Computed values

## ordered LiGeAs₀.₅P₀.₅ (Pm)
PET-OMat-S (machine-learned potential) results
remark: doubtful: the cell and its end members may not have kept one structure
energy relative to the composition-weighted average of LiGeP and LiGeAs in their R3m forms: 3.751 meV per atom